[r2SCAN meta-GGA] LuPtSn (space group P-62m), (20-21) surface: surface energy = 1.25 J/m²
[HSE06 hybrid DFT] chalcopyrite magnesium germanium diarsenide: lattice thermal conductivity along a at 300 K by the Boltzmann equation in HSE06 = 14.98 W/(m K), lattice thermal conductivity along b at 300 K by the Boltzmann equation in HSE06 = 14.98 W/(m K), lattice thermal conductivity along c at 300 K by the Boltzmann equation in HSE06 = 17.21 W/(m K), free path beyond which half of the heat is carried at 300 K by the Boltzmann equation in HSE06 = 175.4 nm, mean lattice thermal conductivity with one isotope of each element at 300 K by the Boltzmann equation in HSE06 = 16.09 W/(m K), share of the heat-carrying phonons' scattering that is by four-phonon collisions at 300 K by the Boltzmann equation in HSE06 = 9.9 %
[AMSET without the carriers' screening of phonons (r2SCAN's bands fitted to HSE06's, with spin-orbit coupling)] ordered Mg₀.₇₅Zn₀.₂₅O (space group Pm-3m, no. 221): share of polar phonons in the pure crystal's scattering of holes at 900 K = 98 %, ratio of the best axis's peak power factor with holes at 900 K by AMSET to the worst axis's at that doping = 1.0, peak power factor with holes at 900 K by AMSET along the best axis = 8.6 μW/(cm K²), conductivity with 10¹⁹ holes per cm³ at 900 K by AMSET = 5 S/cm, mobility with 10¹⁹ holes per cm³ at 900 K by AMSET = 3 cm²/(V s)
[r2SCAN meta-GGA] SrTi₂As₂O (space group P4/mmm, no. 123): density = 5.05 g/cm³, energy above competing phases = 33 meV/atom, cohesive energy = 5.05 eV/atom, states at Fermi level = 0.33 per eV per atom
[r2SCAN meta-GGA] HfSb (space group P6₃/mmc, no. 194): shear modulus = 48 GPa, Young's modulus = 126 GPa
[an independent-particle absorption spectrum (r2SCAN, shifted to HSE06's gap)] pseudowollastonite-type strontium metagermanate (space group C2/c, no. 15): calculated height of the onset of absorption above the band gap = 0.25 eV, birefringence at 589 nm = 0.076, refractive index at 589 nm = 1.70
[r2SCAN meta-GGA] Mg₆N₃I₂Br (space group P-3m1, no. 164): volume = 16.8 Å³ per atom
[r2SCAN meta-GGA] GdAuTe₂ (space group C2/m, no. 12): volume = 31.8 Å³ per atom